| Formula | Space group | Case | Theory | Remark | Result |
|---|---|---|---|---|---|
| FeAsO4 (iron(III) arsenate) | P-1 | neutral oxygen vacancy (site 2 of 4), 36-atom cell | r2SCAN+rVV10 | - | net magnetic moment of the simulation cell (spin only) 0.000 μB; maximum local spin moment 3.954 μB |
| MgTiNb2O8 | C2 | germanium at the niobium position (8-fold site), 1 in 4 | r²SCAN | - | net magnetic moment of the simulation cell (spin only) 1 μB; maximum local spin moment 0.216 μB |
| Y6ScGaN8 | R-3m | C substituting for N (site 2 of 4), 1 in 24 | GGA-PBEsol | doubtful: the moment doesn't fit the electron count, so bands are partly filled on this k-mesh | net magnetic moment of the simulation cell (spin only) 0.760 μB; maximum local spin moment 0.351 μB |
| ZrMo2O8 (zirconium(IV) molybdate) | P-3m1 | gold at the molybdenum position, 16.7% Au | SCAN+rVV10 | - | net magnetic moment of the simulation cell (spin only) 1 μB; maximum local spin moment 0.319 μB |
| Mo3S3Se2Te | P3m1 | neutral Te interstitial, 36-atom cell | DFT-LDA | - | net magnetic moment of the simulation cell (spin only) 0.032 μB; maximum local spin moment 0.009 μB |
| palmierite-type strontium orthovanadate | - | tin at the vanadium position, 12.5% Sn | r2SCAN+rVV10 | - | net magnetic moment of the simulation cell (spin only) 1 μB |
| Rb6HgS4 | P6_3mc | gold at the mercury position, 1 in 4 | r2SCAN+D3(BJ)-ATM | - | net magnetic moment of the simulation cell (spin only) 1 μB; maximum local spin moment 0.262 μB |
| SrHgO2 | R-3m | neutral strontium vacancy, 28-atom cell | GGA-PBEsol | - | net magnetic moment of the simulation cell (spin only) 2 μB; maximum local spin moment 0.149 μB |